the reactant complex of the gas-phase protolysis MoO2I2 + CH3CH(CH3)OH → MoO2(CH3CH(CH3)O)I + HI, singlet by ωB97X-D3(BJ) → Mo-I internuclear distance for the bond broken in going from reactants to products 2.65 angstrom, Mayer bond order of the Mo–I bond broken in the reaction 0.99, H-O internuclear distance for the bond broken in going from reactants to products 0.97 angstrom, Mayer bond order of the H–O bond broken in the reaction 0.93, d(Mo–O) for the bond formed by the reaction 2.35 angstrom, molybdenum-oxygen bond order from Mayer analysis for the bond that the reaction forms 0.23